- Mo substituting for Rh at the Σ3 (111)[1-10] symmetric tilt grain boundary in RhAl with the CsCl structure, Rh-site substitution at the site of greatest compression, GB area per solute 0.61 nm²: r²SCAN (remark: not checked against measurements) solute segregation energy, referenced to a substitutional site in bulk RhAl (negative values favour segregation) 0.20 eV
- Mn substituting for Rh at the coincidence interface of RhAl(110) with O-terminated α-quartz SiO2(0001), substituting on the most open Rh site, one solute atom per 1.25 nm², matched at 10:6 surface cells, rotated by 0°, SiO2 strained by 0.9% and -1.1%: r²SCAN (remark: not checked against measurements; an idealized interface, with no sites tried inside the SiO2; the partner has distorted) solute segregation energy, referenced to a substitutional site in bulk RhAl (negative values favour segregation) -3.51 eV